DFT results

In the lab, unstrained Ga2O3 (α, corundum, R-3c) shows a band gap of 5.1 eV. DFT-HSE06 gives corundum-type gallium oxide (+1.2% biaxial strain in the (10-10) plane) a computed energy band gap of 4.41 eV.
optPBE-vdW predicts that CIn2Sn [P63/mmc] has a D(E) averaged from about 0.2 eV below to about 0.2 eV above EF of 0.335 states/eV per atom.
DFT-HSE06 predicts that PdNi3 [C2/m] (no spin) has a computed energy band gap of 0.00 eV.
MACE-MPA-0 (machine-learned potential) predicts that CaNiO3 [Pm-3m] has a modulus of rigidity (Hill average) of 40.90 GPa, a Young's modulus E in the Hill approximation of 107.9 GPa, a second-order elastic constant C11 of 165.1 GPa, a second-order elastic constant C12 of 66.17 GPa, a second-order elastic constant C44 of 36.01 GPa and a Voigt-Reuss-Hill Poisson ratio ν_VRH of 0.319.
mBEEF predicts that Cr3Si-type NiV3 (+1.2% biaxial strain in the (001) plane) has a D(E) averaged from about 0.2 eV below to about 0.2 eV above EF of 1.382 states/eV per atom.
DFT-PBEsol predicts that NaGaSi [P4/nmm] has a heat of formation of -0.05 eV/atom.
SCAN predicts that Al3Ga5Se7Te [P3m1] (-2.25% biaxial strain in the (0001) plane, other dimensions held) has a mh* (harmonic average over directions) of 0.255 mₑ.
SevenNet-0 (machine-learned potential) predicts that BaMg2P2O8 [P-3] (-2% biaxial strain in the (0001) plane) has a volume of 15.5 Å³/atom.
N12 predicts that CaCoP2Rh [I-4m2] has a D(E) averaged from about 0.2 eV below to about 0.2 eV above EF of 0.635 states/eV per atom, a spin polarisation near the Fermi level of 11.01 % and a highest spin moment of any atom of 0.456 μ_B.
DFT-HSE06 gives BrF3K4 [Pmmm] a volume of 24.4 Å³/atom.
DFT (LDA) gives Hf3PtS8 [P-3m1] (remark: doubtful: it includes the strain energy of another functional's geometry) a heat of formation of -1.40 eV/atom.
DFT-PBEsol gives Au2CuSn4 [R-3m] a volume of 22.3 Å³/atom.
SOGGA predicts that α-PbO2-type SnO2 [Pbcn] (-4.5% biaxial strain in the (100) plane) has a mh* (harmonic average over directions) of 1.199 mₑ, a median optical transition energy E_med of 8.703 eV, a strain energy of 34.71 meV atom⁻¹ and an average of the two in-plane principal stresses (tension taken as positive) of -10.62 GPa.
DFT-HSE06 predicts that Cu2GeSe4Sr [P3221] (on the lattice of SrCu2GeS4) has a strong optical absorption onset E_onset at 10 μm⁻¹ of 2.736 eV, an optical reflectance for 589 nm light of 26.22 %, a real refractive index (589 nm) of 3.099, an extinction coefficient at 589 nm of 0.000, a real refractive index (193 nm) of 2.381 and an extinction coefficient at 193 nm of 1.647.
DFT-HSE06 predicts that BaLi4P2 [R-3m] has a computed minimum vertical band gap of 2.027 eV and a mh* (harmonic average over directions) of 0.486 mₑ.
r²SCAN+D3(BJ) predicts that C14H4S12 [P-1] (-1.2% biaxial strain in the (010) plane) has a strain energy of 0.652 meV atom⁻¹, an average of the two in-plane principal stresses (tension taken as positive) of -0.297 GPa and a mh* (harmonic average over directions) of 1.597 mₑ.
In the lab, CuAlS2 (chalcopyrite, I-42d) shows a band gap of 3.5 eV (298 K). LAK gives copper aluminum disulfide [R3m] a computed energy band gap of 0.29 eV.
vdW-DF-C09 gives BaIrK2O4 [I-4m2] a highest spin moment of any atom of 1.532 μ_B.
r²SCAN+D3(BJ)-ATM predicts that ordered SnS0.5Se1.5 [C2/m] (C2/m order with 39% unlike pairs) has a volume of 32.4 Å³/atom.
DFT (LDA) predicts that SSeSn [Pccm] has a volume of 29.1 Å³/atom.
MACE-MPA-0 (machine-learned potential) gives Ba3SrTaNbO9 [P3m1] (+1% biaxial strain in the (0001) plane) a strain energy of 1.697 meV atom⁻¹ and an average of the two in-plane principal stresses (tension taken as positive) of 1.655 GPa.
DFT-r2SCAN gives PtSe6Ti2 [C2/m] (at 4.5 GPa) a D(E) averaged from about 0.2 eV below to about 0.2 eV above EF of 0.125 states/eV per atom.
MACE-MPA-0 (machine-learned potential) predicts that CoSe4Ti2 [C2/m] has a heat of formation of -0.92 eV/atom.
LAK gives MgScSn6 [P4/mmm] (remark: doubtful: it includes the strain energy of another functional's geometry) a heat of formation of 0.13 eV/atom.